DFT results

[optB88-vdW//r2SCAN+rVV10] bare copper(111), reaction [C5H4N]* + HfI4 → I* + [C5H4N]HfI3* at a full inhibitor layer of pyridine (bound by pyridine → C5H4N* + ½ H2; 4.7 per nm²), less one molecule per cell,, 1.48 nm² supercell (remark: not checked against measurements; a product has no bond to the surface, and might desorb): reaction energy (from the separated reactants to the adsorbed products) = -1.88 eV
[rev-vdW-DF2] SiCl3F* → SiCl3* + F* on the Si-terminated NbSi2(10-12) surface (remark: not checked against measurements): reaction energy (each species adsorbed separately) = -0.54 eV